Calculated properties

| Crystal | Space group | Case | Functional | Remark | K_0 [GPa] |
|---|---|---|---|---|---|
| RuRhCo2Al4 | I4/mmm | - | HSE06 | - | 211 |
| Al₈Cu | I4/mmm | - | PBEsol | - | 91 |
| KSnS2 | R-3m | - | LDA | - | 44 |
| Al4InGaN2 | P-6m2 | - | r2SCAN | - | 94 |
| CuKH₃ | P6₃/mmc | - | r2SCAN | - | 31 |
| In₂CoYb | Cmcm | - | MACE-MPA-0 (machine-learned potential) | - | 54 |
| BaSr₄S₅ | I4/mmm | - | PET-OMat-S (machine-learned potential) | - | 46 |
| PtV₂Nb₂ | Pm | ordered Pm structure with 55% unlike-atom pairs | PET-MAD-S 1.6 (machine-learned potential) | - | 178 |
| Ti₃SiO | Pm3̄m | - | SevenNet-0 (machine-learned potential) | - | 107 |
| FeNi5Al | P4/mmm | - | r2SCAN | not the ground state; doubtful | 164 |
| Sn₂Ta₂NiCo₆ | P3m1 | - | MACE-MPA-0 (machine-learned potential) | - | 183 |
| Ir₂CoMoHf₂Si₃ | Amm2 | - | MACE-MPA-0 (machine-learned potential) | - | 220 |
| Rb₂SiH₅F | I4mm | - | r2SCAN | - | 20 |
| Mg₄BaGeSi₂ | P4/mmm | - | r2SCAN | - | 55 |
| TiCaCl₆ | R3̄ | - | LDA | - | 30 |
| MgCa₄Se₅ | R3̄m | - | MACE-MPA-0 (machine-learned potential) | - | 52 |
| CuAg₆ | R3̄ | - | r2SCAN | - | 109 |
| In₄CO₄ | Cmc2₁ | - | SevenNet-l3i5 (machine-learned potential) | - | 68 |
| Mn₃Cr₂V | P4/mmm | - | MACE-MPA-0 (machine-learned potential) | - | 148 |
| Cu₁₁Co | C2/m | - | r2SCAN | - | 162 |
| La6P3As2Bi | C2/m | - | PET-OMat-S (machine-learned potential) | - | 62 |
| Cs2InCrCl6 | Fm-3m | - | PBEsol | not the ground state | 23 |
| Sn₂Rh | Fm3̄m | - | PBEsol | - | 115 |
| WHfMn₂O₈ | Cmmm | - | MACE-MPA-0 (machine-learned potential) | - | 165 |
| Au₃Mo | R3̄m | - | r2SCAN | - | 179 |
| SnCoTiLi | F4̄3m | - | HSE06 | - | 137 |
| TiHf₂Cu₆As₆ | P3̄1m | - | PET-MAD-S 1.6 (machine-learned potential) | - | 112 |
| Ga₂Au₃Sr | P6/mmm | - | PBEsol | - | 90 |
| V₅Hf | P2/m | fixed TiV₅ cell | PBEsol | - | 205 |
| Pt₅CrAs | P4/mmm | - | PET-OMat-S (machine-learned potential) | - | 178 |
| CdMg₃Ba₄ | P4/mmm | - | r2SCAN | - | 18 |
| LiAgHgSiTe4 | Pc | - | SevenNet-l3i5 (machine-learned potential) | - | 28 |